1. 2H-aluminium nitride, vacancy–yttrium defect pair (V$_{\mathrm{Al}}$–Y$_{\mathrm{Al}}$), charge -2, spin 1/2, about Cs symmetry, nucleus: N with 4 Al at 1.88 to 1.91 Å, 2.88 Å from the atom with the most spin, mean of 2 alike: r2SCAN on HSE06 geometries (remark: in a test radical the isotropic part was over 25% off the all-electron value) isotropic ¹⁴N hyperfine coupling a 4.25 MHz, axial ¹⁴N hyperfine coupling b (A∥ = a + 2b) 1.87 MHz
2. c-boron nitride, manganese substitutional on boron, charge -1, spin 5/2, about Td symmetry, nucleus: N with 3 B at 1.50 Å and 1 Mn at 1.86 Å, 1.86 Å from the atom with the most spin, mean of 4 alike: HSE06 isotropic ¹⁴N hyperfine coupling a -0.63 MHz, axial ¹⁴N hyperfine coupling b (A∥ = a + 2b) 0.75 MHz, quadrupole coupling eQVzz/h of ¹⁴N -2.74 MHz, field-gradient asymmetry η 0.00, net spin on the atom (in its Voronoi cell) 0.088 electrons, net s spin on the atom (in its PAW sphere) -0.001 electrons